DFT results

Task: estimate the r²SCAN+rVV10 result for ordered In0.875Al0.125P (F-43m, No. 216).
Answer: LTC in the direction of easiest heat flow at room temperature from the phonon Boltzmann equation at the r2SCAN level 35.34 W/(m K)

Q: What does r2SCAN give for InGeO3 (P-31m, No. 162)?
A: The LTC in the direction of easiest heat flow at room temperature from the phonon Boltzmann equation at the r2SCAN level is 22.57 W/(m K).

Q: What does r2SCAN give for Cu2In2TeS3 (C2)?
A: The LTC in the direction of easiest heat flow at room temperature from the phonon Boltzmann equation at the r2SCAN level is 6.67 W/(m K).

Task: estimate the r2SCAN result for CaMgSiO4 olivine.
Answer: LTC in the direction of easiest heat flow at room temperature from the phonon Boltzmann equation at the r2SCAN level 7.74 W/(m K)